S on the Si site at the (110) twin boundary in MnP-type NiSi, 1 solute atom per 0.68 nm²
functional: DFT (r2SCAN)
remark: not checked against measurements
energy change on moving the solute from a substitutional site in bulk NiSi to the most stable segregation site: -0.30 eV